DFT results

## Hf1 K1 N5 O1 Sr2 Ti2 (#129)
r2SCAN results
net moment: 0.00 μB/atom

## Hf3 N1 Zr6 (#36)
r2SCAN results
net moment: 0.00 μB/atom